Calculated properties

| formula | case | functional | remark | result |
|---|---|---|---|---|
| amorphous InGaZnO4 (cooled at 270 K/ps) | O atom (neighbours Zn at 1.92 Å (which has 4 O), In at 2.08 Å (6 O), In at 2.09 Å (5 O)), defect-free, quenched sample 5, rearranged to a lower form, 1 eV broadening, energy scale calibrated to ZnO's measured peak | LAK with a full core hole on r²SCAN geometries | such values missed their lab check; a learned potential made the glass | O K-edge absorption threshold (taken at a cross-section of 0.25 Mb) 531.39 eV; centroid energy of the O K-edge absorption spectrum between 528 and 548 eV 537.99 eV; O K-edge XANES peak energy (peak 1 of 2) 534.1 eV; energy of the 2nd of 2 maxima in the oxygen K-edge X-ray absorption spectrum 536.3 eV |
| non-crystalline In-Ga oxide of metal composition In:Ga = 2:1 | O atom (neighbours Ga at 1.90 Å (which has 5 O), Ga at 1.99 Å (4 O), In at 2.13 Å (6 O), In at 2.43 Å (6 O); 2.79 Å from the defect) at an O vacancy (charge +2; the missing O was bonded to 1 In and 2 Ga; nearest metals Ga at 2.3 Å, Ga at 2.4 Å, In at 2.4 Å, Ga at 3.1 Å and Ga at 3.1 Å), spectrum broadened by 1 eV, photon energies calibrated using the experimental ZnO peak | r²SCAN with a full core hole | such values missed their lab check; a learned potential made the glass; the structure isn't a minimum in HSE06; includes a lasting rearrangement of the glass | O K-edge absorption threshold (taken at a cross-section of 0.25 Mb) 531.44 eV; centroid energy of the O K-edge absorption spectrum between 528 and 548 eV 538.88 eV; O K-edge XANES peak energy (peak 1 of 4) 532.6 eV; energy of the 2nd of 4 maxima in the oxygen K-edge X-ray absorption spectrum 534.5 eV; O K-edge XANES peak position (peak 3 of 4) 540.5 eV; X-ray absorption peak energy E_p (O K edge, 4th of 4 peaks) 546.9 eV |
| amorphous Ga-Zn oxide (Ga:Zn = 5:1) | O atom (neighbours Ga at 1.82 Å (which has 4 O), Zn at 1.95 Å (4 O), Zn at 2.01 Å (4 O)), defect-free, quenched sample 1, 1 eV broadening, energy scale calibrated to ZnO's measured peak | LAK with a full core hole on r²SCAN geometries | such values missed their lab check; a learned potential made the glass | O K-edge absorption threshold (taken at a cross-section of 0.25 Mb) 531.70 eV; centroid energy of the O K-edge absorption spectrum between 528 and 548 eV 538.63 eV; O K-edge XANES peak energy (peak 1 of 2) 533.0 eV; energy of the 2nd of 2 maxima in the oxygen K-edge X-ray absorption spectrum 539.3 eV |
| a-In–Ga–Zn–O with cation ratio In:Ga:Zn = 1:4:1 | O atom (neighbours Ga at 1.85 Å (which has 5 O), Ga at 1.93 Å (5 O), In at 2.11 Å (5 O)), pristine structure from quench run 7, 1 eV line broadening, absolute energy scale set by the measured peak of ZnO | LAK with a full core hole on r²SCAN geometries | such values missed their lab check; a learned potential made the glass | O K-edge absorption threshold (taken at a cross-section of 0.25 Mb) 531.96 eV; centroid energy of the O K-edge absorption spectrum between 528 and 548 eV 538.55 eV; O K-edge XANES peak energy (peak 1 of 2) 534.9 eV; energy of the 2nd of 2 maxima in the oxygen K-edge X-ray absorption spectrum 536.7 eV |
| amorphous In-Zn oxide (In:Zn = 1:2) | O atom (of a hydroxyl; neighbours Zn at 1.99 Å (which has 4 O), Zn at 2.13 Å (4 O), In at 2.29 Å (6 O); H at 0.989 Å; 0.99 Å from the defect) at interstitial H (charge +1; as a hydroxyl; nearest metals Zn at 2.5 Å, Zn at 2.5 Å, In at 2.7 Å, In at 2.9 Å and Zn at 3.1 Å), 1 eV broadening, energy scale calibrated to ZnO's measured peak | r²SCAN with half a core hole | such values missed their lab check; a learned potential made the glass; includes a lasting rearrangement of the glass | O K-edge absorption threshold (taken at a cross-section of 0.25 Mb) 533.68 eV; centroid energy of the O K-edge absorption spectrum between 528 and 548 eV 539.91 eV; O K-edge XANES peak energy (peak 1 of 3) 535.6 eV; energy of the 2nd of 3 maxima in the oxygen K-edge X-ray absorption spectrum 539.4 eV; O K-edge XANES peak position (peak 3 of 3) 545.5 eV |
| non-crystalline In-Zn oxide of metal composition In:Zn = 1:1 | mean spectrum of 56 random O atoms, without defects, with a broadening of 1 eV, energy calibration based on the measured peak position of ZnO | LAK with a full core hole on r²SCAN geometries | such values missed their lab check; a learned potential made the glass | O K-edge absorption threshold (taken at a cross-section of 0.25 Mb) 531.51 eV; centroid energy of the O K-edge absorption spectrum between 528 and 548 eV 538.28 eV; O K-edge XANES peak energy (peak 1 of 2) 533.7 eV; energy of the 2nd of 2 maxima in the oxygen K-edge X-ray absorption spectrum 537.4 eV |
| amorphous In-Ga oxide (In:Ga = 1:2) | O atom (neighbours Ga at 1.87 Å (which has 4 O), Ga at 1.95 Å (6 O), In at 2.14 Å (5 O)), defect-free, quenched sample 7, 1 eV broadening, energy scale calibrated to ZnO's measured peak | r²SCAN with half a core hole | such values missed their lab check; a learned potential made the glass | O K-edge absorption threshold (taken at a cross-section of 0.25 Mb) 531.96 eV; centroid energy of the O K-edge absorption spectrum between 528 and 548 eV 539.02 eV; O K-edge XANES peak energy (peak 1 of 4) 534.6 eV; energy of the 2nd of 4 maxima in the oxygen K-edge X-ray absorption spectrum 538.0 eV; O K-edge XANES peak position (peak 3 of 4) 542.7 eV; X-ray absorption peak energy E_p (O K edge, 4th of 4 peaks) 547.0 eV |
| a-In–Ga–Zn–O with cation ratio In:Ga:Zn = 10:1:1 | O atom (neighbours Ga at 1.87 Å (which has 4 O), Zn at 1.89 Å (4 O), In at 2.24 Å (5 O), In at 2.55 Å (5 O)), pristine structure from quench run 7, 1 eV line broadening, absolute energy scale set by the measured peak of ZnO | r²SCAN with half a core hole | such values missed their lab check; a learned potential made the glass | O K-edge absorption threshold (taken at a cross-section of 0.25 Mb) 531.96 eV; centroid energy of the O K-edge absorption spectrum between 528 and 548 eV 538.81 eV; O K-edge XANES peak energy (peak 1 of 3) 533.9 eV; energy of the 2nd of 3 maxima in the oxygen K-edge X-ray absorption spectrum 537.7 eV; O K-edge XANES peak position (peak 3 of 3) 544.2 eV |